Computed values

CsK2At3 (P-3m1) by r2SCAN+rVV10 -> cell volume per atom 50.5 Å3/atom
LaAgOSe (P4/nmm, no. 129), (100) surface, 10.2 Å thick by DFT-LDA -> electron affinity χ 3.25 eV